DFT (PBEsol) predicts that InPt6Co (P4/mmm, #123) (biaxial ε∥ = +1%, (001) plane) (remark: not the ground state) has a lattice constant a of 3.947 Å, a lattice constant c of 7.765 Å, a density of 18.45 g/cm³, a mean distance to the nearest neighbour of 2.721 Å, a shortest distance from Pt to its first shell of neighbours of 2.697 Å and a longest distance from Pt to its first shell of neighbours of 2.841 Å.
PBEsol+DMFT predicts that Fe3W2P (P63/mmc, #194) has a calculated band gap of 0.0 eV.
PET-OMAD-S (machine-learned potential) predicts that GaAu3Mg4 (R-3m, #166) has a shear modulus (Hill average) of 23.62 GPa, a Young's modulus (Hill average) of 64.19 GPa, an elastic constant C11 of 127.7 GPa, an elastic constant C12 of 58.58 GPa, an elastic constant C13 of 41.10 GPa and an elastic constant C33 of 145.0 GPa.
optB88-vdW gives SrLaRu2Ge2 (P4mm) (+6.75% shear strain between [100] and [001]) a calculated band gap of 0.0 eV.